When silver rhodium vanadium sulfide (Ag₂RhV₂S₆) [P-1] is calculated with r2SCAN meta-GGA, the maximum spin moment within an atomic sphere is 1.36 μB.
We ran r²SCAN+rVV10 on barium chromium sulfide (Ba₂CrS₃) [Pnma] and found that its maximum spin moment within an atomic sphere is 3.25 μB, its avg. spin splitting (VBM − 1 eV to VBM) is 0.002 eV, its mean spin splitting ⟨ΔEs⟩ of the empty bands (lowest 1 eV) is 0.005 eV, its max. current spin polarization P_max is 8 % and its min E(other magnetic orders) − min E(altermagnetic orders) is 1.4 meV per magnetic atom.
When barium rhodium oxide (BaRhO₂) [Cmcm] is calculated with r2SCAN meta-GGA, the maximum spin moment within an atomic sphere is 0.22 μB.
We ran r²SCAN+U on CsFe(SO₄)₂ [P-3m1] and found that its maximum spin moment within an atomic sphere is 4.08 μB.